Computed values

- (110)-oriented LaZnAl surface in C2/m, monoclinic, 3.9 Å film: BLYP work function 2.40 eV
- (101)-oriented VWSn surface in I4/mmm, tetragonal, 9.4 Å film: r2SCAN work function 3.93 eV